* trigonal NbHf2C3 [P-3m1, trigonal], ε_[0001] = +1.6%, uniaxial: r²SCAN+SOC volume 12.1 Å³/atom
* hexagonal AgRbTe [P63/mmc, hexagonal]: GAM volume 38.1 Å³/atom
* tetragonal KCsSe [P42/mmc, tetragonal]: SG4 hole mass (harmonic mean over directions) 1.808 m_e, shear modulus (Hill average) 5.16 GPa, Young's modulus (Hill average) 13.84 GPa, elastic constant C11 22.32 GPa, elastic constant C12 12.31 GPa
* tetragonal Ga4Co3Ti [P4/mmm, tetragonal]: PBEsol calculated band gap 0.00 eV
* ScAuO3 [Cmmm]: PBEsol energy of formation -1.85 eV/atom
* tetragonal Na2CsSbO4 [I-42m, tetragonal]: r²SCAN+D3(BJ) calculated band gap 3.19 eV
* rhombohedral Cu3Pt4 [R3, rhombohedral]: PBEsol (remark: without LO-TO splitting) top optical phonon 205 cm-1
* MgCd2Zn2O5 [R3m], -1% biaxial strain in the (10-10) plane: SevenNet-0+D3(BJ) (machine-learned potential) lowest optical phonon at the zone centre (negative if imaginary) 34.45 cm⁻¹